{"compound": "rubidium scandium selenide (RbSc4Se5)", "space_group": "R3m, No. 160", "method": "r²SCAN+rVV10, from the optical spectrum", "free-carrier plasma frequency ω_p [eV]": 2.80}
{"compound": "Mg5Ga3", "space_group": "C2/m", "method": "r²SCAN, from the optical spectrum", "free-carrier plasma frequency ω_p [eV]": 5.54}
{"compound": "sodium lithium copper sulfide (NaLi2Cu2S3)", "space_group": "P-3m1, No. 164", "method": "r²SCAN, from the optical spectrum", "free-carrier plasma frequency ω_p [eV]": 3.04}
{"compound": "sodium rhenium phosphide (Na2ReP2)", "space_group": "Ibam, No. 72", "method": "r²SCAN+rVV10, from the optical spectrum", "free-carrier plasma frequency ω_p [eV]": 2.36}
{"compound": "barium germanide (BaGe2)", "space_group": "P-3m1, No. 164", "method": "r²SCAN, from the optical spectrum", "free-carrier plasma frequency ω_p [eV]": 1.62}
{"compound": "Lu4ReTe2", "space_group": "I4/mcm", "system": "wavelength: 633, thickness: 10", "method": "r²SCAN+rVV10, from the optical spectrum", "free-carrier plasma frequency ω_p [eV]": 2.39}
{"compound": "RaZnSbP", "space_group": "P4/nmm", "method": "r²SCAN+rVV10, from the optical spectrum", "free-carrier plasma frequency ω_p [eV]": 4.57}
{"compound": "barium germanide (BaGe3)", "space_group": "Pm-3m, No. 221", "system": "wavelength: 800, thickness: 10", "method": "PBEsol, from the optical spectrum", "free-carrier plasma frequency ω_p [eV]": 4.76}
{"compound": "Li-Sn compound Li2Sn5", "space_group": "P4/mbm, No. 127", "system": "wavelength: 633, thickness: 10", "method": "r²SCAN+rVV10, from the optical spectrum", "free-carrier plasma frequency ω_p [eV]": 7.70}
{"compound": "Li-Zn-Ga compound LiZnGa", "space_group": "P3m1, No. 156", "system": "wavelength: 300, thickness: 10", "method": "PBEsol, from the optical spectrum", "free-carrier plasma frequency ω_p [eV]": 8.51}
{"compound": "ordered LiMg0.5Cd0.5", "space_group": "Fm-3m, No. 225", "method": "r²SCAN, from the optical spectrum", "free-carrier plasma frequency ω_p [eV]": 7.42}
{"compound": "calcium platinum phosphide (CaPtP)", "space_group": "P-6m2, No. 187", "method": "r²SCAN+rVV10, from the optical spectrum", "free-carrier plasma frequency ω_p [eV]": 5.48}
{"compound": "Zr2NCl2", "space_group": "P-3m1", "method": "r²SCAN+rVV10, from the optical spectrum", "free-carrier plasma frequency ω_p [eV]": 4.32}
{"compound": "Cu5Zn4Ga", "space_group": "C2/m", "method": "r²SCAN, from the optical spectrum", "free-carrier plasma frequency ω_p [eV]": 8.94}
{"compound": "B2 C2 Lu1", "space_group": "P4/mbm, No. 127", "method": "r²SCAN+rVV10, from the optical spectrum", "free-carrier plasma frequency ω_p [eV]": 5.33}
{"compound": "calcium zinc carbide (CaZnC3)", "space_group": "P6/mmm, No. 191", "system": "wavelength: 532, thickness: 10", "method": "PBEsol, from the optical spectrum", "free-carrier plasma frequency ω_p [eV]": 4.41}